compound	space group	method	formation energy [eV per atom]
Pd₄Al₃Si	R3	DFT (r2SCAN)	-0.82
Ce2CdN2Se2	P42/nmc	DFT (r2SCAN)	-1.56
Ca6AuBi5	Cmmm	r2SCAN+rVV10	-0.85
Ba₄NpZr₃O₁₂	Im-3m	r2SCAN+U	-3.60